Computed values

[r²SCAN] AlEuH5 (P2_12_12_1): mean Bader charge (Eu) = 1.49 e, mean Bader charge (Al) = 2.35 e, mean Bader charge (H) = -0.77 e
[r²SCAN] AlZn2Hf2 (P4/mbm): mean Bader charge (Hf) = 1.32 e, mean Bader charge (Zn) = -1.62 e, mean Bader charge (Al) = 0.59 e